bare Si(100), with buckled dimers (p(2×2)), C atom (in C2H6N; bonded to 3 H and N; one of 2 alike) of reacted Ta(NMe2)5 (split into C6H18N3Ta (on Si) and 2 × C2H6N (on Si)), coverage 0.85 per nm² by r2SCAN ΔSCF on r2SCAN+rVV10 geometries (remark: not checked against measurements; other products may be lower) → core-level C 1s binding-energy shift (relative to C bonded to 3 H and N in gaseous Ta(NMe2)5) -0.49 eV, initial-state part of the C 1s shift (relative to C bonded to 3 H and N in gaseous Ta(NMe2)5) 1.14 eV, final-state (screening) part of the C 1s shift (relative to C bonded to 3 H and N in gaseous Ta(NMe2)5) -1.63 eV
pair of neutral S and Ru atoms in vacuum, lowest electronic state found, classical scattering by the repulsive part of the potential, Ru striking S at rest, by laboratory energy by scalar-relativistic r2SCAN (remark: not checked against measurements) → nuclear stopping cross-section S$_n$(E) at E = 415 eV 553 eV Å², nuclear stopping cross-section S$_n$(E) at E = 1246 eV 1060 eV Å², nuclear stopping cross-section S$_n$(E) at E = 4153 eV 1820 eV Å², nuclear stopping cross-section S$_n$(E) at E = 12458 eV 2650 eV Å²
dehydrated amorphous SiO$_2$ with strained, exposed Si sites and 1.4 free OH/nm², Al atom (bonded to 2 C, and to O of the surface) of intact adsorbed AlMe3, coverage 0.69 per nm² by HSE06 ΔSCF on r2SCAN+rVV10 geometries (remark: not checked against measurements; one small patch, and a learned potential made the glass; the surface is metastable, as it has a lower form; partly dissociated, with a bond stretched by over 18%; at best metastable, as a reacted form is lower) → aluminum 2p3/2 core-electron binding energy shift (ΔCEBE) from Al bonded to 3 C in an isolated Al(CH₃)₃ molecule 0.94 eV
hydroxylated monoclinic ZrO$_2$(-111) with 4.5 bridging OH nm⁻², reaction O-H* + Ru(tmm)(CO)3 → O-Ru(CO)3(tmm·H)* (Ru(tmm)(CO)3 = tricarbonyl(trimethylenemethane)ruthenium) at a full inhibitor layer of trimethoxy(propyl)silane (bound by Si(nPr)(OMe)3 + H* → SiC5H13O2* + CH4O; 2.3 per nm²), less one molecule per cell,, 1.33 nm² cell, gas at 10 Pa by transition-state theory on rev-vdW-DF2//r2SCAN+rVV10 (remark: not checked against measurements; from a constrained structure, not a true saddle; the product can fall back, so it assumes a further step that takes 1 s; the true top may be higher; with estimated vibrations) → base-10 logarithm of the per-site net rate in s⁻¹ at 150 °C, assuming no competing reactions -12.5, base-10 logarithm of the per-site net rate in s⁻¹ at 250 °C, assuming no competing reactions -12.7, base-10 logarithm of the per-site net rate in s⁻¹ at 350 °C, assuming no competing reactions -12.8
clean TiN (100) facet, trimethylaluminium adsorbed, 1.16 nm² cell, gas at 10 Pa by transition-state theory on rev-vdW-DF2//r2SCAN+rVV10 (remark: not checked against measurements) → lg θ$_{eq}$ for molecular adsorption at 250 °C, with no reactions considered 0.0
the gas-phase dissociation Ag(allyl) → Ag + allyl by PBE0-D3(BJ)//ωB97X-D3(BJ) (remark: not checked against measurements) → dissociation energy at 0 K 1.14 eV
V_O in amorphous In-Ga-O (In:Ga = 1:5 at. ratio), 180-atom sample no. 5 by r2SCAN (remark: a learned potential made the glass; not checked against measurements; the RPA puts such levels lower in energy; corrected for the glass's own relaxation) → depth of the thermodynamic transition level ε(+2/0) below the CBM, using the most stable site for each charge 0.01 eV
gaseous Ta(NtBu)(NEt2)3, name: (tert-butylimido)tris(diethylamido)tantalum (TBTDET) by PBE0-D3(BJ)//ωB97X-D3(BJ) (remark: not checked against measurements) → vertical ionization energy 6.84 eV, AIE 6.66 eV